Simulation summary

With PBE, we obtain for CuSiSb2 (space group P4/mmm) (remark: doubtful: it includes the strain energy of another functional's geometry) an energy of formation of 0.54 eV per atom.